First-principles data

With SevenNet-0 (machine-learned potential), we obtain for In2Ga2As3Sb (P3m1) (remark: without LO-TO splitting) a highest phonon wavenumber at q = 0 (without LO–TO splitting) of 215 1/cm.

Calculations on BaSrMg2SiGe (Imm2) with optB86b-vdW (remark: doubtful: it includes the strain energy of another functional's geometry) yield a ΔH_f of -0.52 eV per atom.

Calculations on ordered Mg0.5Zn1.5Pd (P6/mmm) with rev-vdW-DF2 yield a density of states within about 0.2 eV of the Fermi energy of 0.321 states/eV per atom.

With GGA-PBEsol, we obtain for Rh4NiPtAl6 (I4/mmm) a cell volume per atom of 13.1 Å^3/atom.

With PET-OMat-S (machine-learned potential), we obtain for CsMg2Cd2Bi3 (P4mm) a ΔH_f of -0.22 eV per atom.

Calculations on Ca2LaBiO6 (R-3) with DFT-LDA (remark: doubtful: it includes the strain energy of another functional's geometry) yield a ΔH_f of -2.70 eV per atom.

Calculations on γ-indium monoselenide (R3m) with r2SCAN+D3(BJ) yield a computed minimum vertical band gap of 0.821 eV. Experiment gives it a smallest direct gap of 1.35 eV (rhombohedral).

With M06-2X, we obtain for HfHgS2 (P3m1) a computed band gap of 2.18 eV.

With r2SCAN+D3(BJ), we obtain for CdCu6In (P-6m2) a cell volume per atom of 13.4 Å^3/atom.

Calculations on Mg4SnSiO8 (F-43m) with DFT-LDA (remark: doubtful: it includes the strain energy of another functional's geometry) yield a ΔH_f of -2.82 eV per atom.

With DFT-LDA, we obtain for ZnSnBi2 (I-42d) (-0.75% uniaxial strain along [001]) a cell volume per atom of 32.7 Å^3/atom.

With r2SCAN meta-GGA, we obtain for Nb3CN2 (Ima2) an electron-phonon coupling parameter of 0.351 and a mean free path of electrons at 300 K of 7.705 nm.